Calculated properties

Compound; Space group; Case; Functional; Computed widest gap near the Fermi level [eV]; Computed gap between filled and empty levels [eV]
Ga3Al3PSb5; Pmm2, No. 25; neutral Al antisite on the Ga site (site 2 of 3), periodic cell with 24 atoms; HSE; 1.067; 1.067